DFT results

TASK predicts that S on C's site near the interface of SiO2 on 4H-SiC(11-20) (2.2 Å into the 4H-SiC from interface 1) (remark: one site in one model; shallow levels aren't counted) has a stable charge with the Fermi level at the VBM of 4H-SiC of 1 e and a stable charge with the Fermi level at the CBM of 4H-SiC of 0.00 e.